{"compound": "Sc5RuPt4", "space_group": "P4/mmm", "method": "DFT (r2SCAN)", "Drude plasma energy ħΩ_p [eV]": 5.79, "RMS Fermi velocity [×10⁵ m/s]": 7.07, "ρλ [×10⁻¹⁶ Ω m²]": 11.0, "ωp,min [eV]": 5.59, "plasma frequency along the direction where it is highest [eV]": 6.16, "product of resistivity and electron mean free path along the most favourable axis [×10⁻¹⁶ Ω m²]": 10.5}